DFT results

Calculations on the etch step (*O)3SiH + HF(g) → (*O)3SiF + H2(g) (HF replacing H) on α-cristobalite SiO2(101) with 4.9 single silanols per nm² (1.63 nm² cell) with r2SCAN+rVV10 (remark: this method missed its lab check on barriers) yield an activation barrier relative to the adsorbed reactants of 1.72 eV, a transition-state energy relative to the separated reactants of 1.03 eV and a reverse activation energy relative to the adsorbed products of 2.56 eV.